Bi2Si3O9 (P63/m), temperature: 300
functional: DFT (PBEsol)
κ_lat,c (300 K, BTE, PBEsol): 2.25 W/m-K

LaN2Sr2 (R-3m)
functional: DFT (r2SCAN)
E_form: -1.0 eV atom⁻¹

Pd3Te2 (Cmcm)
functional: r²SCAN+rVV10
E_form: -0.3 eV atom⁻¹

Hf5O2 (C2/c)
functional: HSE06, intrinsic part, bands filled at 300 K
spin-Hall conductivity (SHC) at the HSE06 level: -367 ħ/e S/cm
SHC for spin along the spin-current direction (HSE06): 240 ħ/e S/cm

H2InZr3 (Ama2)
functional: DFT (r2SCAN)
root-mean-square Fermi speed ⟨v_F²⟩^(1/2): 3.05 10⁵ m/s
ωp,a: 3.05 eV
plasma frequency ωp along b: 3.28 eV
c-axis plasma frequency: 3.32 eV

CNbTi3 (C2/m)
functional: DFT (r2SCAN)
compression modulus: 153 GPa

SnSr2 (Pnma)
functional: hybrid DFT (HSE06)
magnetization M: 0.0 μB per atom

zirconium(IV) sulfate (Pnma), temperature: 300
functional: hybrid DFT (HSE06)
HSE06 lattice thermal conductivity κ_lat in the c direction at 300 K from the phonon Boltzmann equation: 1.13 W/m-K

HgNTi2 (P6_3/mmc)
functional: DFT (r2SCAN)
ρ(300 K): 19 uOhm cm

ZnO (F-43m)
functional: perturbation theory (r²SCAN)
high-frequency dielectric constant used as input to AMSET: 4.5

Ag2HgS2Se2Si (C2)
functional: hybrid DFT (HSE06)
calculated energy gap: 1.6 eV

OTi3Zn (Pm-3m)
functional: DFT (PBEsol)
calculated energy gap: 0.0 eV

CaGeO5Zr (P-1)
functional: an optimally tuned hybrid (PBE-based)
optimally tuned short-range exact-exchange fraction: 25.9 %
spread Ω of the Wannier function used in the optimal tuning: 1.14 Å²

ruthenium tetraphosphide (C222_1)
functional: DFT (r2SCAN)
calculated energy gap: 0.9 eV
lab value: RuP4 (r, CdP4 type, P21/c): band gap 0.38 eV (powder, 300 to 500 K, thermal gap, twice the resistivity activation energy, resistivity vs temperature)

N2WY (P-1)
functional: r²SCAN+rVV10
density: 10.61 g/cm3
decomposition energy (negative if stable): 189 meV per atom
crystal binding energy relative to isolated atoms: 6.72 eV atom⁻¹

HfRuGa (P-62m)
functional: DFT (r2SCAN)
magnetization M: 0.0 μB per atom

IrPt2Au (P4/mmm)
functional: DFT (r2SCAN)
E_form: 0.1 eV atom⁻¹

GdNaO4Ti (Pbcm)
functional: DFT (r2SCAN)
maximum local magnetic moment: 6.83 Bohr magnetons
μ0M: 0.00 T
ferromagnetic stabilization energy relative to the lowest competing magnetic order: -3 meV per magnetic atom

AlAsSZn (R3m), gap: HSE06, wavelength: 589, thickness: 500
functional: r²SCAN+rVV10 with independent particles and HSE06's gap, at 589 nm
refractive index at 589 nm (for photon energies below the direct gap): 2.721
birefringence at 589 nm (if below the direct band gap): 0.005

Ba2SrTeO6 (R-3)
functional: hybrid DFT (HSE06)
calculated min. direct gap: 5.41 eV

FeNb8 (Fmmm)
functional: r²SCAN+rVV10
atomic volume: 17 Å3/atom

MoNb2Ti3 (C2/m), (310) facet
functional: DFT (r2SCAN)
surface energy per unit area: 2.2 J/m²

FeMnSi2 (P2_1), (10-1) facet
functional: DFT (r2SCAN)
surface energy per unit area: 1.8 J/m²

Ge3Mg2O8 (C2/m)
functional: DFT (r2SCAN)
high-frequency relative permittivity: 3.30
frequency of the softest optical mode at the Brillouin-zone center: 176 cm⁻¹
highest zone-centre phonon wavenumber with the longitudinal-optical (LO) correction: 780 cm⁻¹